Compound	Space group	Case	Functional	Remark	Calculated Eg [eV]	observed
Sc4NbCo5	P4/mmm, No. 123	-	HSE06	-	0.0	-
(100)-oriented Cu2AlBS4 surface	I-4, No. 82	12.7 Å film	r2SCAN	doubtful: the cells may differ in a second way, such as a distortion that only some of them made, so their differences needn't come from the stated change	1.2	-
(10-10)-oriented Tl2ZrF6 surface	P-3m1, No. 164	21.0 Å film	r2SCAN	-	5.5	-
Sr2Ca3Ir2	P-1, No. 2	-	PBEsol	-	0.0	-
Hf3Zr2S4Se6	Cm, No. 8	2D sheet, 2 layers	rVV10	-	0.6	-
Hf5NbPd4Al6	Amm2, No. 38	-	HSE12s	-	0.0	-
(110)-oriented La2ScZn surface	P4mm, No. 99	7.5 Å film	r2SCAN	-	0.0	-
PtAg5	C2/m	-	PBEsol	-	0.0	-
Cd4ZnSe2Te3	R3m	(11-20) surface, 6.6 Å film	optPBE-vdW	-	1.4	-
Co2Ni3As2	-	thin (010)-oriented layer, about 11 Å thick (on the ordered crystal's own axes), with Ru for the outermost Co	N12	-	0.0	-
tungstenite (tungsten(IV) sulfide)	P6_3/mmc, No. 194	-	LDA	-	0.9	band gap 1.35 eV (indirect)
La3CSb	Pm-3m, No. 221	-	WC	-	0.0	-